{"compound": "H2O/2OH defect from one additional water molecule in reduced-density a-InGaZnO4 (5.24 g/cm³)", "system": "at a site beside a void where it rests at charge 0 as two hydroxyls, with O bonded to Zn at 1.99 Å, Zn at 2.04 Å, In at 2.25 Å, and O bonded to Zn at 2.02 Å, In at 2.18 Å", "method": "HSE06 hybrid DFT", "remark": "a learned potential made the glass; not checked against measurements, and a related check on crystals missed; one site in one model", "energy of the dissociated state (two OH groups) relative to the molecular state [eV]": -0.06}